Calculated properties

With r²SCAN, we obtain for an O vacancy with added H near the interface of amorphous SiO2 on amorphous InGaZnO4 (model 2) (0.4 Å into the amorphous SiO2 from interface 1) (remark: one site in one model; one charge is only metastable; the same calculation in HSE06 missed its lab check) a transition level above valence band of amorphous InGaZnO4 (0/-1) of 1.65 eV.